Calculated properties

* Ta4Cr2C3 in P3m1, Hf substituting for Ta (site 4 of 4), 1 in 16: r2SCAN+SOC (remark: doubtful: it includes the strain energy of another functional's geometry) substitution energy 0.18 eV
* hexagonal YGaO3 in P63cm: HSE06 calculated band gap 4.76 eV